According to HSE06 on r²SCAN+rVV10 geometries, monoclinic (P21/c) ZrO2 with Ba on 3.12% of the cation sites and Mo on 3.12% of the cation sites (stress-free, one quasi-random Zr30BaMoO64 cell) (remark: not checked against measurements) has an energy referenced to the polar Pca21 structure of -42.4 meV per formula unit.
According to r2SCAN meta-GGA, tetragonal (P42/nmc) HfO2 with Sr on 3.12% of the cation sites and Ta on 6.25% of the cation sites (stress-free, one quasi-random Hf29Ta2SrO64 cell) (remark: the same calculation in r2SCAN+rVV10 missed its lab check; the tetragonal cell is distorted, and is tetragonal only on average) has an energy referenced to the polar Pca21 structure of 48.7 meV per formula unit.
At the DFT-LDA level, (Ca, Ta) co-doped monoclinic Hf0.5Zr0.5O2 (P21/c) with 6.25% Ca and 12.5% Ta on the cation sites (cell and ions relaxed to zero stress, single Hf13Zr13Ta4Ca2O64 SQS cell) (remark: not checked against measurements) shows an energy referenced to the polar Pca21 structure of -57.5 meV per formula unit.
According to r²SCAN+rVV10, tetragonal (P42/nmc) ZrO2 with Sc on 6.25% of the cation sites, compensating vacancies on 1.56% of the O sites and uncompensated vacancies on 3.12% of the O sites (stress-free, one quasi-random Zr30Sc2O61 cell) (remark: this method missed its lab check) has an energy referenced to the polar Pca21 structure of -0.3 meV per formula unit.
According to DFT (PBEsol), P21/c ZrO2 with S substituting for 3.12% of the anions (Zr32O62S2 supercell, zero stress) (remark: not checked against measurements) has an energy referenced to the polar Pca21 structure of -57.8 meV per formula unit.
At the r2SCAN meta-GGA level, Al-substituted ZrO2 in the monoclinic P21/c structure (6.25% of cation sites, filled layer by layer in adjacent planes normal to the polar phase's c axis) with charge-balancing vacancies on 1.56% of the O sublattice (Zr30Al2O63 supercell, zero stress) (remark: not checked against measurements) shows an energy referenced to the polar Pca21 structure of -40.0 meV per formula unit.
At the r²SCAN+rVV10 level, antipolar orthorhombic (Pbca) Hf0.5Zr0.5O2 with S on 1.56% of the anion sites (cell and ions relaxed to zero stress, single Hf16Zr16O63S SQS cell) (remark: not checked against measurements) shows an energy referenced to the polar Pca21 structure of -18.5 meV per formula unit.
According to DFT (PBEsol), Pbcn-phase HfO2 with Ca and W substituting 6.25% and 6.25% of the cations, respectively (cell and ions relaxed to zero stress, single Hf28Ca2W2O64 SQS cell) (remark: not checked against measurements) has an energy referenced to the polar Pca21 structure of 44.8 meV per formula unit.
At the r2SCAN meta-GGA level, gallium and phosphorus co-doped Hf0.5Zr0.5O2, antipolar orthorhombic phase (Pbca), at 6.25% and 6.25% of cation sites, respectively (cell and ions relaxed to zero stress, single Hf14Zr14Ga2P2O64 SQS cell) (remark: not checked against measurements) shows an energy referenced to the polar Pca21 structure of 33.3 meV per formula unit.
At the DFT (PBEsol) level, (V, N)-codoped ZrO2 in the antipolar Pbca structure (12.5% cation and 6.25% anion substitution, respectively) (cell and ions relaxed to zero stress, single Zr28V4O60N4 SQS cell) (remark: not checked against measurements; the polar phase is strongly distorted; a more distorted form of the stress-free polar phase is lower) shows an energy referenced to the polar Pca21 structure of 24.9 meV per formula unit.
At the DFT (PBEsol) level, (Mg, Nb) co-doped monoclinic Hf0.5Zr0.5O2 (P21/c) with 6.25% Mg and 12.5% Nb on the cation sites (cell and ions relaxed to zero stress, single Hf13Zr13Nb4Mg2O64 SQS cell) (remark: not checked against measurements) shows an energy referenced to the polar Pca21 structure of -68.2 meV per formula unit.
According to DFT-LDA, Tb-doped, O-deficient tetragonal HfO2 (P42/nmc) with Tb on 12.5% of cation sites and compensating vacancies on 3.12% of O sites (cell and ions relaxed to zero stress, single Hf28Tb4O62 SQS cell) (remark: the same calculation in r2SCAN+rVV10 missed its lab check; the tetragonal cell is distorted, and is tetragonal only on average) has an energy referenced to the polar Pca21 structure of -23.9 meV per formula unit.
According to DFT-LDA, t-Hf0.5Zr0.5O2 (space group P42/nmc) with 3.12% of the anion sites occupied by Se (cell and ions relaxed to zero stress, single Hf16Zr16O62Se2 SQS cell) (remark: the same calculation in r2SCAN+rVV10 missed its lab check; the tetragonal cell is distorted, and is tetragonal only on average) has an energy referenced to the polar Pca21 structure of 28.0 meV per formula unit.
At the DFT (PBEsol) level, HfO2:Tb (6.25 cat%) in the monoclinic P21/c phase with compensating V_O on 1.56% of sites (cell and ions relaxed to zero stress, single Hf30Tb2O63 SQS cell) (remark: not checked against measurements) shows an energy referenced to the polar Pca21 structure of -49.0 meV per formula unit.
At the r²SCAN+rVV10 level, monoclinic (P21/c) Hf0.75Zr0.25O2 with Ti on 3.12% of the cation sites (stress-free, one quasi-random Hf23Zr8TiO64 cell) (remark: not checked against measurements) shows an energy referenced to the polar Pca21 structure of -43.4 meV per formula unit.
According to DFT (PBEsol), antipolar orthorhombic (Pbca) ZrO2 with Se on 1.56% of the anion sites (Zr32O63Se supercell, zero stress) (remark: not checked against measurements) has an energy referenced to the polar Pca21 structure of -13.3 meV per formula unit.
At the r2SCAN meta-GGA level, Al-substituted ZrO2 in the tetragonal P42/nmc structure (12.5% of cation sites, filled layer by layer in adjacent planes normal to the polar phase's c axis) with charge-balancing vacancies on 3.12% of the O sublattice (Zr28Al4O62 supercell, zero stress) (remark: the same calculation in r2SCAN+rVV10 missed its lab check; the polar phase is strongly distorted; the tetragonal cell has distorted in this method) shows an energy referenced to the polar Pca21 structure of -17.4 meV per formula unit.
At the r2SCAN meta-GGA level, Hf0.25Zr0.75O2:La (12.5 cat%) in the monoclinic P21/c phase with compensating V_O on 3.12% of sites (cell and ions relaxed to zero stress, single Zr21Hf7La4O62 SQS cell) (remark: not checked against measurements; the polar phase is strongly distorted) shows an energy referenced to the polar Pca21 structure of -10.6 meV per formula unit.
At the HSE06 on r²SCAN+rVV10 geometries level, antipolar orthorhombic (Pbca) ZrO2 with Se on 3.12% of the anion sites (stress-free, Zr32O62Se2 cell) (remark: not checked against measurements) shows an energy referenced to the polar Pca21 structure of -15.0 meV per formula unit.
According to DFT (PBEsol), (Sc, F)-codoped Hf0.5Zr0.5O2 in the antipolar Pbca structure (3.12% cation and 1.56% anion substitution, respectively) (cell and ions relaxed to zero stress, single Zr16Hf15ScO63F SQS cell) (remark: not checked against measurements) has an energy referenced to the polar Pca21 structure of -12.7 meV per formula unit.